{"formula": "Hf4NbN5", "sg": "No. 87", "xc": "GGA-PBEsol", "logarithmic average phonon frequency ω_log [meV]": 21.2, "clean-limit London penetration depth [nm]": 39, "clean-limit coherence length [nm]": 113, "superconducting gap variation over the Fermi surface [%]": 66, "product λ⟨ω²⟩ of EPC constant and mean square phonon frequency [meV²]": 796}